DFT-r2SCAN predicts that PrZn$_{3}$WN$_{5}$ in P2$_{1}$, No. 4 has a ρ$_{calc}$ of 7.27 g/cm3 and a decomposition energy (negative if stable) of 38 meV atom⁻¹.

DFT-r2SCAN predicts that Co5Ni3 in Im-3m has a ρ$_{calc}$ of 8.94 g/cm3, a decomposition energy (negative if stable) of 113 meV atom⁻¹, an E$_{coh}$ of 4.61 eV/atom and a total density of states (TDOS) at E$_{F}$ of 1.00 per eV per atom.